Calculated properties

ordered Mg0.75Zn0.25Te0.875Se0.125 (#44), -0.75% biaxial strain parallel to (001); SevenNet-0 (machine-learned potential); average volume per atom: 26.0 Å³/atom